Simulation summary

compound & space group & case & functional & remark & result & measured \\
\hline
MnNiZn6 & P4/mmm, #123 & Co_Ni defect, 1 in 4 & PBEsol & - & substitution energy 0.4 eV & - \\
YHfCo4 & F-43m, #216 & Lu_Y defect, 1 in 4 & r2SCAN & doubtful: two programs disagree under PBEsol & cell spin magnetic moment 15.26 μ_B & - \\
Rh2Pt5 & C2/m & - & r2SCAN & - & minimum nearest-neighbour distance 2.723 angstrom & - \\
Au2AgZn & P4/mmm, #123 & Au_Zn (q = 0) defect, 32-atom cell, from the pure elements & HSE06 & doubtful: it includes the strain energy of another functional's geometry & ΔE_f 0.7 eV & - \\
TaNiSi & R-3m & (10-11) surface, 6.6 Å film & MS-PBEl & - & density of states within about 0.2 eV of the Fermi energy 0.851 states/eV per atom & - \\
TiTa2 & I4/mmm, #139 & Sn_Ta defect, 1 in 18 & r²SCAN+SOC & - & density of states within about 0.4 eV of the Fermi energy 1.363 states/eV per atom & - \\
copper selenophosphate & I-42m, #121 & Sn_P defect, 1 in 5 & r2SCAN & - & substitution energy -1.0 eV & - \\
Lu2AuCu & Pmc21 & - & PET-OMat-S (machine-learned potential) & - & formation energy from the elements -0.6 eV per atom & - \\
layered lithium niobite & - & As_Li defect, 1 in 8 & HSE06 & - & calculated widest band gap in the vicinity of the Fermi level 1.475 eV; calculated occupied-unoccupied gap 1.475 eV; cell spin magnetic moment 2 μ_B; largest local magnetic moment (spin contribution) 0.745 μ_B & - \\
La$_{2}$Sn$_{2}$O$_{7}$ (lanthanum stannate) & Fd$\bar{3}$m, No. 227 & Re-on-Sn substitution, 1/8 substitution & DD-r²SCANH & - & calculated widest band gap in the vicinity of the Fermi level 3.438 eV; calculated occupied-unoccupied gap 3.438 eV; cell spin magnetic moment 3 μ_B & undoped La2Sn2O7 (cubic, Fd-3m): optical gap 3.93 eV (hydrothermal powder, 13 nm crystallites, from absorption edge, UV-vis diffuse reflectance) \\
silver metavanadate & Im-3, #204 & - & HSE06 & doubtful: it includes the strain energy of another functional's geometry & formation energy from the elements -1.5 eV per atom & - \\
MgNi9Sb2 & P4/mmm, #123 & Ni_Mg (q = 0) defect, 48-atom cell & PBEsol & - & density of states within about 0.4 eV of the Fermi energy 0.918 states/eV per atom; degree of spin polarisation around E_F -14.83 %; cell spin magnetic moment 3.56 μ_B; largest local magnetic moment (spin contribution) 0.656 μ_B & - \\